With r2SCAN meta-GGA, we obtain for Pca2₁ Hf0.5Zr0.5O2 with 6.25% Sc on cation sites, compensated by vacancies on 1.56% of O sites (biaxially strained (0%) (001) film, single Hf15Zr15Sc2O63 SQS, coherent polarization reversal by exchange of the polar and nonpolar spacer layers) (remark: not checked against measurements) an end-point energy difference of the switching path (final minus initial) at fixed dopant arrangement of 12.1 meV per formula unit and a c-axis spontaneous polarization, half the polarization change on switching of 48.0 μC/cm². Calculations on an ordered monolayer of the alkene C8H8 (Si-H* + R-CH=CH2 → Si-CH2CH2R*, R = phenyl) on Si(111), with one H on each top Si atom (3.13 molecules per nm², 2 per cell) with rev-vdW-DF2 (remark: this kind of calculation missed its lab check; such tilts were far too large) yield an avg. tail tilt vs. surface normal of 17.5 deg. Calculations on the Os-rich antiphase boundary on (1 1 1) with displacement vector 1/2[1 -1 1] in CsCl-type OsAl with PBEsol + Landauer transport (remark: the same calculation in r2SCAN missed its lab check on pure metals' clean boundaries) yield a resistance–area product (RA) of 3.36 fΩ m², a 1 − T̄ (T̄ = mean electron transmission probability) of 82.4 % and a Landauer conductance divided by cross-sectional area of 0.2454 ×10¹⁵ S/m². With RPBE//PBE0-D3(BJ), we obtain for the gas-phase reaction Zn(N(CH3)2)(C2H5) → ZnH(N(CH3)2) + C2H4 (remark: not checked against measurements) a molar enthalpy of reaction at 298 K of 83.7 kJ mol⁻¹. Calculations on the bond scission of adsorbed WBr4 that gives WBr3* and Br* on tungsten (110) with harmonic transition-state theory on optB88-vdW//rev-vdW-DF2 (remark: the same calculation in rev-vdW-DF2 missed its lab check on barriers; the barrier may be too low, as DFT didn't follow the whole path; a reactant or product has no intact minimum) yield a log10(kf/s⁻¹) at 200 °C of 11.0, a log10(kf/s⁻¹) at 300 °C of 11.2 and a log10(kf/s⁻¹) at 400 °C of 11.4. Calculations on Pca2₁ ZrO2 with 6.25% Y on cation sites, compensated by vacancies on 1.56% of O sites (film constrained in plane to the (111) net of the polar phase, biaxially strained by -2%, own lowest-energy orientation, alloy modeled by one Zr30Y2O63 SQS) with r2SCAN meta-GGA (remark: not checked against measurements) yield a shortest axis of the pseudocubic unit cell of 5.065 Å, an intermediate-length cell edge in the pseudocubic setting of 5.097 Å and a largest pseudocubic lattice parameter of 5.246 Å. Calculations on a surface N atom (bonded to N and 2 Si; 3.0 Å below the adsorbate-free surface's top heavy atom) beside reacted F2 (split into 2 × F (on Si)) on Si3N4 (amorphous, 4.3 NH2 + 4.3 NH per nm²) (surface coverage 0.86 nm⁻²) with r2SCAN on r2SCAN+rVV10 geometries (remark: one small patch, and a learned potential made the glass; the surface is metastable, as it has a lower form; other products may be lower) yield a ground-state partial charge on N from Bader analysis of -1.54 e and a net Bader charge of the core-ionized nitrogen atom, core-hole charge included of -1.23 e. With ωB97M-V/SMD//B3LYP-D4, we obtain for the Si-O acid hydrolysis step in PSG wet etching by aqueous H3O⁺ (cluster model SiF3-OPO(OH)2) (3 added explicit waters, c(etchant) = 1 mol/L, along the associative path) (remark: this method missed its lab check; in ωB97M-V/SMD it lies below a neighboring minimum, so is no barrier from that side; probably too high, as the hydronium must stay beside the bond) a ΔG(TS2, 2 H transfers) vs. separated reactants at 25 °C of 12.0 kJ mol⁻¹.